DFT results

Hf4PtCo (space group P4/mmm); hybrid DFT (HSE06); bulk modulus 135 GPa
Ag2ZnI4 (space group P-42m); GFN1-xTB (tight binding); bulk modulus 16 GPa
Hg5Se4Te (space group R3m); PET-OMat-S (machine-learned potential); bulk modulus 39 GPa
MgCu2SiTe4 (space group I-42m); DFT (r2SCAN); bulk modulus 60 GPa
ScCu2Al3 (space group P6/mmm); DFT (PBEsol); bulk modulus 110 GPa
NbGa (space group Cmcm); DFT (PBEsol); bulk modulus 171 GPa
Co2SnGe2 (space group P-3m1); SevenNet-l3i5 (machine-learned potential); bulk modulus 105 GPa
Y4Sc (space group I4/m); PET-MAD-S 1.6 (machine-learned potential); bulk modulus 37 GPa